Computed values

At the PBE+D3(BJ) level, AsPN₂Cl₄ [Cm] (uniaxial strain ∥ [010]: +3%) (remark: doubtful) shows a mh* (harmonic average over directions) of 3.488 m_0.

According to DFT (PBE), ordered Hf₀.₅Zr₀.₅O₂ [Pc] ((010) biaxial strain, ε = +2%) has a mh* (harmonic average over directions) of 1.788 m_0.

According to DFT-LDA, Pb2SSe [Imma] has a mh* (harmonic average over directions) of 0.114 m_0.

At the rev-vdW-DF2 level, ordered MoSe₀.₅Te₁.₅ [P3m1] ((0001) biaxial strain, ε = +0.75%) shows a mh* (harmonic average over directions) of 1.534 m_0, a strain energy Es of 1.250 meV atom⁻¹ and a mean in-plane stress (negative in compression) of 1.196 GPa.